{"compound": "CoNiAs", "space_group": "P-62m", "method": "HISS", "DOS within ~0.4 eV of EF [states/eV per atom]": 0.387}
{"compound": "Ti3Pt2Ga", "space_group": "P4/mmm", "system": "Ge substituting for Ga, 1 in 4", "method": "r2SCAN+rVV10+SOC", "DOS within ~0.4 eV of EF [states/eV per atom]": 0.894}
{"compound": "Lu₃NiGa₂In₃", "space_group": "P-62m, no. 189", "method": "GGA-PBEsol", "DOS within ~0.4 eV of EF [states/eV per atom]": 0.302}
{"compound": "ZrPtAl", "space_group": "P-62c, no. 190", "system": "substitutional iridium on the platinum site (next to 6 Al and 3 Zr), 1 in 12", "method": "HSE03", "DOS within ~0.4 eV of EF [states/eV per atom]": 0.364}
{"compound": "RuRhPtAl₃", "space_group": "Amm2, no. 38", "method": "r²SCAN", "DOS within ~0.4 eV of EF [states/eV per atom]": 0.213}
{"compound": "NbV₅Mo₂", "space_group": "I4/mmm, no. 139", "system": "neutral vanadium vacancy (next to 8 V), 32-atom cell", "method": "r²SCAN", "DOS within ~0.4 eV of EF [states/eV per atom]": 1.237}
{"compound": "Hf₂V₃Fe", "space_group": "P6₃/mmc, no. 194", "method": "GGA-PBEsol", "DOS within ~0.4 eV of EF [states/eV per atom]": 1.004, "Voigt–Reuss–Hill shear modulus [GPa]": 56.66, "Young's modulus E in the Hill approximation [GPa]": 153.6, "elastic tensor component C11 [GPa]": 269.8, "elastic tensor component C12 [GPa]": 122.7, "elastic tensor component C13 [GPa]": 136.0}
{"compound": "InAl₅N₃P₃", "space_group": "P3m1, no. 156", "system": "substitutional antimony on the phosphorus site (next to 3 Al and 1 In), 1 in 12", "method": "r2SCAN-L", "DOS within ~0.4 eV of EF [states/eV per atom]": 0.103}
{"compound": "cubic BaNbO₃", "system": "substitutional tungsten on the niobium site, 1 in 7", "method": "r²SCAN", "DOS within ~0.4 eV of EF [states/eV per atom]": 0.262}
{"compound": "Ru3CuAl4", "space_group": "Pmmm", "system": "neutral Al-on-Ru antisite (8-fold site), 32-atom cell", "method": "GGA-PBEsol", "DOS within ~0.4 eV of EF [states/eV per atom]": 0.319}
{"compound": "HfPdTe₄", "space_group": "P-3m1, no. 164", "system": "substitutional iodine on the tellurium site (next to 3 Pd), 1 in 16", "method": "r2SCAN+rVV10", "DOS within ~0.4 eV of EF [states/eV per atom]": 0.436}
{"compound": "Sn3Ge2", "space_group": "Cm", "system": "Si substituting for Ge (next to 4 Ge and 4 Sn), 8.33% Si", "method": "HSE", "DOS within ~0.4 eV of EF [states/eV per atom]": 0.376}